DFT results

Q: What does PBE0-D3(BJ) give for the gas-phase reaction BCl2(OEt) → BCl2 + OEt?
A: The B-O bond length to the leaving ligand in the reactant is 1.330 Å, the sum of Wiberg-Mayer bond orders to the leaving ligand is 1.21, the relaxed bond stiffness (inverse compliance) of the bond being cleaved is 694 N/m, the QTAIM charge of the leaving ligand in the reactant is -0.76 e and the non-ZPE-corrected dissociation energy to fragments in their unrelaxed geometries is 577 kJ mol⁻¹.

Q: What does PBE0-D3(BJ) give for the gas-phase reaction B(OH) → B + OH?
A: The B-O bond length to the leaving ligand in the reactant is 1.296 Å, the sum of Wiberg-Mayer bond orders to the leaving ligand is 1.50, the relaxed bond stiffness (inverse compliance) of the bond being cleaved is 758 N/m, the QTAIM charge of the leaving ligand in the reactant is -0.86 e and the non-ZPE-corrected dissociation energy to fragments in their unrelaxed geometries is 656 kJ mol⁻¹.

Q: What does PBE0-D3(BJ) give for the gas-phase reaction BCl2(OSiMe3) → BCl2 + OSiMe3?
A: The B-O bond length to the leaving ligand in the reactant is 1.321 Å, the sum of Wiberg-Mayer bond orders to the leaving ligand is 1.23, the relaxed bond stiffness (inverse compliance) of the bond being cleaved is 721 N/m, the QTAIM charge of the leaving ligand in the reactant is -0.77 e and the non-ZPE-corrected dissociation energy to fragments in their unrelaxed geometries is 633 kJ mol⁻¹.